First-principles data

AlB2-type YSi₂(101̄1)/La₂TiO₅(001) interface
functional: r2SCAN+rVV10
remark: this method failed a lab check: work of separation
work of separation W_sep: 1.35 J m-2